DFT results

| Formula | Symmetry | System | Method | Remark | Result |
|---|---|---|---|---|---|
| rhombohedral Nb5C4N | R-3m | neutral vacancy on the carbon sublattice (V(C)) (site 2 of 2), relative to the pure elements, supercell of 40 atoms | PET-OMat-S (machine-learned potential) | - | formation energy -0.07 eV |
| monoclinic In5As3S3 | Pm | tin-for-indium substitution (Sn(In)) (next to 4 As), 1 out of 15 | DFT (r2SCAN) | doubtful | substitution energy 1.28 eV |
| orthorhombic TiNi4Cu3 | Fmmm | tantalum-for-titanium substitution (Ta(Ti)), 1 out of 4 | hybrid DFT (HSE06) | - | density of states within about 0.4 eV of the Fermi level 0.375 states/eV per atom |
| Cu2SnTe3 | Imm2 | (100) surface, 8.6 Å film | DFT-PBEsol | - | work function 5.00 eV |
| rhombohedral MgScS2 | R-3m | (11-20) facet, 10.8 Å thick layer | DFT (r2SCAN) | - | density of states within about 0.2 eV of the Fermi level 0.620 states/eV per atom |
| cubic WCr2 | Fd-3m | nickel-for-chromium substitution (Ni(Cr)), 1 out of 16 | hybrid DFT (HSE06) | - | density of states within about 0.4 eV of the Fermi level 0.738 states/eV per atom |
| orthorhombic ordered CdS0.5Se0.5 | Pmmn | (100) facet, 9.7 Å thick layer | DFT (LDA) | - | work function 5.23 eV |
| monoclinic ordered MoS1.5Te0.5 | P2/m | two-dimensional crystal, 1L | r2SCAN+D3(BJ) | doubtful | ionization energy 6.18 eV |
| tetragonal TaPt2 | I4/mmm | (110) facet, 11.9 Å thick layer | rev-vdW-DF2 | - | density of states within about 0.2 eV of the Fermi level 0.498 states/eV per atom |
| rhombohedral Ag6Cu | R-3 | neutral copper-on-silver antisite (Cu(Ag)), 28-atom supercell | DFT (r2SCAN) | - | mean outward shift of the defect site's first shell of neighbours -0.045 Å; largest shift of a host atom 0.070 Å |
| tetragonal Cu5ZnO8 | I-4m2 | lithium-for-copper substitution (Li(Cu)) (4-fold site), 1 out of 10 | DFT (LDA) | doubtful: it includes the strain energy of another functional's geometry | substitution energy -1.86 eV |
| Mg2CuAl | - | film with its surfaces parallel to the (0001) planes, approximately 13 Å thick, indexed in the ordered unit cell, with Zn on the outermost Mg sites | DFT (r2SCAN) | - | density of states within about 0.2 eV of the Fermi level 0.283 states/eV per atom |